Simulation summary

Within EAM (force field), Pd9AgAu2 [P-3m1, No. 164] is found to have an incompressibility of 179 GPa. Within DFT-PBEsol, TiAgCo4 [F-43m, No. 216] (remark: doubtful) is found to have an incompressibility of 186 GPa. Ni2Cu3 [C2/m, No. 12] was studied in MACE-MPA-0 (machine-learned potential), where its incompressibility equals 152 GPa. Within PET-OMat-S (machine-learned potential), RbNaTe [P4/nmm] is found to have an incompressibility of 15 GPa. AlNb4 [C2/m, No. 12] was studied in PET-OMat-S (machine-learned potential), where its incompressibility equals 153 GPa. Within PET-OMat-S (machine-learned potential), Y2ScMg [P4mm] is found to have an incompressibility of 39 GPa. BaSrICl3 [R3m, No. 160] was studied in DFT-PBEsol, where its incompressibility equals 24 GPa. Within DFT (LDA), LaAuOS [Cmme, No. 67] is found to have an incompressibility of 94 GPa.